Simulation summary

- HfZrTiTeS5 (P1): BEEF-vdW formation energy per atom -1.40 eV atom⁻¹
- Pd<sub>2</sub>Y<sub>2</sub>O<sub>5</sub> (P4<sub>2</sub>/m): r2SCAN meta-GGA formation energy per atom -2.42 eV atom⁻¹
- Hg<sub>2</sub>MgS<sub>3</sub> (Immm): r2SCAN+SOC (remark: doubtful: it includes the strain energy of another functional's geometry) formation energy per atom -0.58 eV atom⁻¹
- BaSb<sub>2</sub>O<sub>6</sub> (P4/mmm): HSE06 hybrid DFT (remark: doubtful: it includes the strain energy of another functional's geometry) formation energy per atom -1.68 eV atom⁻¹
- MgAg2SiS4 (Pmn21): PET-OMAD-S (machine-learned potential) formation energy per atom -0.67 eV atom⁻¹
- VRbF<sub>6</sub> (R-3m): r2SCAN meta-GGA formation energy per atom -3.10 eV atom⁻¹
- SrTiN2 (I-42d): r2SCAN meta-GGA formation energy per atom -1.50 eV atom⁻¹
- Mo<sub>2</sub>H (I4<sub>1</sub>/amd): r2SCAN meta-GGA formation energy per atom 0.14 eV atom⁻¹
- Cd<sub>2</sub>Ag<sub>4</sub>Si<sub>2</sub>Se<sub>7</sub>S (Pm): AM05 (remark: doubtful: it includes the strain energy of another functional's geometry) formation energy per atom -0.35 eV atom⁻¹
- AuBaGe<sub>3</sub> (I4mm): MS-B86bl formation energy per atom -0.53 eV atom⁻¹
- Hg<sub>2</sub>Ag<sub>2</sub>P<sub>2</sub>Se<sub>5</sub>S<sub>3</sub> (P1): r2SCAN+SOC (remark: doubtful: it includes the strain energy of another functional's geometry) formation energy per atom -0.23 eV atom⁻¹
- CrMgO<sub>4</sub> (P2<sub>1</sub>/c): DFT (PBEsol) formation energy per atom -2.11 eV atom⁻¹ [expt.: CrMgO4 (phase not stated): formation enthalpy = -321.1 kcal/mol, or -2.321 eV/atom (298 K)]
- Mo<sub>5</sub>HfGe<sub>2</sub> (P-4m2): HSE06 hybrid DFT formation energy per atom -0.22 eV atom⁻¹
- NiAgP (P4/nmm): r2SCAN meta-GGA formation energy per atom -0.14 eV atom⁻¹
- PdCu<sub>3</sub> (R-3m): PET-OMat-S (machine-learned potential) formation energy per atom -0.02 eV atom⁻¹
- Sr4As2O (I4mm): PBEsol+D3 formation energy per atom -1.84 eV atom⁻¹
- CdMgLi<sub>2</sub>Sb<sub>2</sub> (P-4m2): DFT-LDA (remark: doubtful: it includes the strain energy of another functional's geometry) formation energy per atom -0.48 eV atom⁻¹
- CuCaBaGe (R3m): DFT-LDA (remark: doubtful: it includes the strain energy of another functional's geometry) formation energy per atom -0.36 eV atom⁻¹
- Ga<sub>2</sub>Se<sub>2</sub>S<sub>3</sub> (C2/m): DFT-LDA formation energy per atom -0.44 eV atom⁻¹
- B2 VRu (Pm-3m): RPA@PBEsol (remark: doubtful: it includes the strain energy of another functional's geometry) formation energy per atom -0.29 eV atom⁻¹
- Mg2Cd3STe4 (R3m): rev-vdW-DF2 formation energy per atom -0.70 eV atom⁻¹
- SrPb2Te3 (P-3m1): SCAN+rVV10 formation energy per atom -0.88 eV atom⁻¹
- SnCsSbBr<sub>6</sub> (P312): r2SCAN meta-GGA formation energy per atom -1.15 eV atom⁻¹
- CuVO3 (Cm): RPA@r2SCAN (remark: doubtful: it includes the strain energy of another functional's geometry) formation energy per atom -1.70 eV atom⁻¹
- PbCdSSe (P63mc): BEEF-vdW formation energy per atom -0.52 eV atom⁻¹
- Rb2KIrCl6 (I4/m): r2SCAN meta-GGA formation energy per atom -1.66 eV atom⁻¹
- P<sub>2</sub>Te<sub>2</sub>O<sub>7</sub> (C2/m): BEEF-vdW formation energy per atom -1.09 eV atom⁻¹
- MnHf<sub>4</sub> (I4/m): DFT (PBEsol) formation energy per atom -0.05 eV atom⁻¹
- VTaCu<sub>6</sub>Te<sub>8</sub> (P-4m2): r2SCAN meta-GGA formation energy per atom -0.32 eV atom⁻¹
- Zn<sub>3</sub>Cu<sub>2</sub>O<sub>5</sub> (R3m): SevenNet-0 (machine-learned potential) formation energy per atom -1.04 eV atom⁻¹
- Hg<sub>3</sub>BeS<sub>4</sub> (P-43m): HSE06 hybrid DFT formation energy per atom -0.44 eV atom⁻¹
- Sr<sub>5</sub>BaS<sub>2</sub>Se<sub>4</sub> (Cm): DFT-LDA (remark: doubtful: it includes the strain energy of another functional's geometry) formation energy per atom -2.30 eV atom⁻¹